DFT (PBE) run on Cu3TeS3Cl (R3m), -2.4% biaxial strain in the (10-10) plane finished: lowest optical phonon at the zone centre (negative if imaginary) = 50.15 cm⁻¹
DFT (PBE) run on HfSi₂C₃ (No. 186), using the TiSi₂C₃ cell parameters finished: lowest optical phonon at the zone centre (negative if imaginary) = -49.18 cm⁻¹